We ran r2SCAN on MnSc₂Se₂S₂ (No. 8) (at a temperature of 300 K) and found that its κL ∥ a (within one 100 nm grain) is 1.4 W/m-K, its intragranular κ_lat along the b axis (grain size 100 nm) is 3.0 W/m-K and its lattice thermal conductivity along the c axis within a single 100 nm grain is 1.6 W/m-K. We ran r²SCAN+U on Zn2GaV3O8 (R-3) (at 300 K) and found that its κL ∥ a (within one 100 nm grain) is 9.6 W/m-K, its intragranular κ_lat along the b axis (grain size 100 nm) is 9.6 W/m-K and its lattice thermal conductivity along the c axis within a single 100 nm grain is 10 W/m-K. We ran r2SCAN on ilmenite-type CaSnO₃ (at a temperature of 600 K) and found that its κL ∥ a (within one 100 nm grain) is 4.6 W/m-K, its intragranular κ_lat along the b axis (grain size 100 nm) is 4.6 W/m-K and its lattice thermal conductivity along the c axis within a single 100 nm grain is 3.2 W/m-K. When Sr₃InCrO₆ (No. 167) (at a temperature of 300 K) is calculated with r²SCAN+U, the κL ∥ a (within one 100 nm grain) is 3.2 W/m-K, the intragranular κ_lat along the b axis (grain size 100 nm) is 3.2 W/m-K and the lattice thermal conductivity along the c axis within a single 100 nm grain is 5.5 W/m-K.